DFT results

Sb<sub>3</sub>Te<sub>4</sub> (P6<sub>3</sub>/m); DFT-HSE06; DOS near E<sub>F</sub> (about ±0.4 eV) 0.469 states/eV per atom
LuV4Cu3O12 (Im-3); DFT-PBEsol; DOS near E<sub>F</sub> (about ±0.4 eV) 0.386 states/eV per atom; near-E<sub>F</sub> spin polarization 15.87 %; largest on-site spin moment 0.196 Bohr magnetons
CrMoP<sub>2</sub> (P-6m2), P-6m2-type order, 12% pairs of dissimilar atoms; DFT-r2SCAN; DOS near E<sub>F</sub> (about ±0.4 eV) 0.491 states/eV per atom
FeCoSi (Pnma), (010) biaxial strain, ε<sub>∥</sub> = +2.4%, ε<sub>⊥</sub> = 0; DFT-r2SCAN; DOS near E<sub>F</sub> (about ±0.4 eV) 0.691 states/eV per atom; near-E<sub>F</sub> spin polarization -46.86 %; largest on-site spin moment 2.437 Bohr magnetons
MoWCoNi<sub>2</sub>Si<sub>4</sub> (P1); DFT-PBEsol; DOS near E<sub>F</sub> (about ±0.4 eV) 0.523 states/eV per atom
Cd<sub>4</sub>MnPd<sub>5</sub> (P4/mmm), spins antiparallel between neighbouring (110) planes; DFT-HSE06; DOS near E<sub>F</sub> (about ±0.4 eV) 0.260 states/eV per atom; largest on-site spin moment 4.524 Bohr magnetons
WHfSSe<sub>2</sub>Te (P3m1); SCAN+rVV10; DOS near E<sub>F</sub> (about ±0.4 eV) 0.261 states/eV per atom
RaCrS2 (P4/nmm), no spin; DFT (LDA); DOS near E<sub>F</sub> (about ±0.4 eV) 1.550 states/eV per atom
La<sub>9</sub>Ni<sub>2</sub>Sn<sub>3</sub> (P-3m1); BLYP; DOS near E<sub>F</sub> (about ±0.4 eV) 1.065 states/eV per atom
Sc<sub>4</sub>CSeS<sub>2</sub> (Imma), Imma-type order, 62% pairs of dissimilar atoms; DFT-HSE06; DOS near E<sub>F</sub> (about ±0.4 eV) 0.264 states/eV per atom
Hf5TiRh8In2 (P2/m), +1.2% biaxial strain in the (100) plane; DFT-HSE06; DOS near E<sub>F</sub> (about ±0.4 eV) 0.477 states/eV per atom
TaSeS (Pm); BEEF-vdW; DOS near E<sub>F</sub> (about ±0.4 eV) 0.524 states/eV per atom
WNb<sub>3</sub>S<sub>7</sub>Te (Pm), (001) biaxial strain, ε<sub>∥</sub> = +2.4%, ε<sub>⊥</sub> = 0; r2SCAN+rVV10; DOS near E<sub>F</sub> (about ±0.4 eV) 0.535 states/eV per atom; E(ε) − E(0) 16.52 meV per atom; mean biaxial stress (tension positive) 5.379 GPa
W<sub>2</sub>Ru<sub>2</sub>Cu<sub>3</sub>Ni (Cm); DFT-PBEsol; DOS near E<sub>F</sub> (about ±0.4 eV) 0.748 states/eV per atom; modulus of rigidity (Hill average) 75.34 GPa; aggregate Young's modulus Y (VRH) 206.0 GPa; highest Γ-point phonon frequency of the simulation cell 249.3 1/cm; relative energy E<sub>rel</sub> (reference: Fmmm ordering) -3.041 meV per atom; isotropic Poisson ratio (VRH) 0.367
Ta4Ru2NiAl9 (P4mm), -4.5% biaxial strain in the (001) plane; DFT (LDA); DOS near E<sub>F</sub> (about ±0.4 eV) 0.600 states/eV per atom
Sc<sub>5</sub>SiSe<sub>4</sub>S (C2/m), -1% (001) biaxial strain; DFT-r2SCAN; DOS near E<sub>F</sub> (about ±0.4 eV) 0.234 states/eV per atom; E(ε) − E(0) 2.509 meV per atom; mean biaxial stress (tension positive) -1.798 GPa
Co8Sn (I4/mmm), no spin; DFT-r2SCAN; DOS near E<sub>F</sub> (about ±0.4 eV) 2.115 states/eV per atom; relative energy (reference: run with ferromagnetic initial moments) 451.6 meV per Co atom
ordered Zr<sub>0.75</sub>Ti<sub>0.25</sub>CoGe (Pm), +2.4% strain applied along the [100] axis; DFT-r2SCAN; DOS near E<sub>F</sub> (about ±0.4 eV) 0.675 states/eV per atom; E(ε) − E(0) 5.238 meV per atom; uniaxial stress (tension positive) 4.752 GPa
ZrW2MoSe3S5 (Pm), +1% uniaxial strain along [100], other dimensions held; GAM; DOS near E<sub>F</sub> (about ±0.4 eV) 0.297 states/eV per atom
IrGa (Pnma); DFT-PBEsol; DOS near E<sub>F</sub> (about ±0.4 eV) 0.602 states/eV per atom; modulus of rigidity (Hill average) 50.31 GPa; aggregate Young's modulus Y (VRH) 138.7 GPa; isotropic Poisson ratio (VRH) 0.378; speed of sound (longitudinal, polycrystalline) 4.169 km s⁻¹; polycrystalline transverse sound velocity 1.844 km s⁻¹
Ta6Ni7 (R-3m); N12; DOS near E<sub>F</sub> (about ±0.4 eV) 1.049 states/eV per atom
V<sub>3</sub>SnO<sub>8</sub> (P2); DFT-r2SCAN; DOS near E<sub>F</sub> (about ±0.4 eV) 0.269 states/eV per atom; near-E<sub>F</sub> spin polarization 99.75 %; largest on-site spin moment 1.165 Bohr magnetons
C20H20F6O4PS12 (P-1), +1.5% uniaxial strain along [010]; rVV10; DOS near E<sub>F</sub> (about ±0.4 eV) 0.068 states/eV per atom
Ti<sub>2</sub>CuAl<sub>3</sub> (P6<sub>3</sub>/mmc), +3.6% shear deformation between [11-20] and [0001]; DFT-PBEsol; DOS near E<sub>F</sub> (about ±0.4 eV) 0.815 states/eV per atom; near-E<sub>F</sub> spin polarization -6.39 %; largest on-site spin moment 0.271 Bohr magnetons; E(ε) − E(0) 5.235 meV per atom; σ<sub>shear</sub> 3.142 GPa
ScCu<sub>2</sub>O<sub>4</sub> (I4<sub>1</sub>/a); DFT-r2SCAN; DOS near E<sub>F</sub> (about ±0.4 eV) 0.254 states/eV per atom; near-E<sub>F</sub> spin polarization 89.44 %; largest on-site spin moment 0.338 Bohr magnetons
MnMoCo<sub>6</sub>Ga<sub>4</sub> (I4/mmm); BEEF-vdW; DOS near E<sub>F</sub> (about ±0.4 eV) 0.650 states/eV per atom; near-E<sub>F</sub> spin polarization 26.76 %; largest on-site spin moment 3.042 Bohr magnetons
TaTiW<sub>2</sub> (Pm-3m); DFT (LDA); DOS near E<sub>F</sub> (about ±0.4 eV) 1.162 states/eV per atom
RuSe<sub>4</sub> (C2/m); vdW-DF2; DOS near E<sub>F</sub> (about ±0.4 eV) 0.485 states/eV per atom
MnFePtCo (Imm2); DFT-PBEsol; DOS near E<sub>F</sub> (about ±0.4 eV) 1.326 states/eV per atom; largest on-site spin moment 2.514 Bohr magnetons
C18H8N4Te2 (C2/m), +2% biaxial strain in the (001) plane, other dimensions held; DFT-r2SCAN; DOS near E<sub>F</sub> (about ±0.4 eV) 0.128 states/eV per atom
Al<sub>2</sub>Ga<sub>2</sub>N<sub>2</sub>PAs (Pm); TM; DOS near E<sub>F</sub> (about ±0.4 eV) 0.092 states/eV per atom
CoAu2SnIn (P3m1), no spin; TM; DOS near E<sub>F</sub> (about ±0.4 eV) 0.752 states/eV per atom; relative energy (reference: run with ferromagnetic initial moments) 80.33 meV per Co atom